{"compound": "BCl2* → BCl* + Cl* on Rh(211)", "method": "rev-vdW-DF2", "Cl-B distance in the transition state (breaking bond) [Å]": 2.12, "magnitude of the transition state's imaginary frequency (rigid slab) [cm-1]": 114, "net Bader charge on the adsorbate in the transition state [e]": -0.18, "zero-point correction to the forward barrier [eV]": -0.01}
{"compound": "the reaction BCl3* → BCl2* + Cl* on Mo(111)", "method": "rev-vdW-DF2", "Cl-B distance in the transition state (breaking bond) [Å]": 2.30, "magnitude of the transition state's imaginary frequency (rigid slab) [cm-1]": 168, "net Bader charge on the adsorbate in the transition state [e]": -1.05, "zero-point correction to the forward barrier [eV]": -0.01}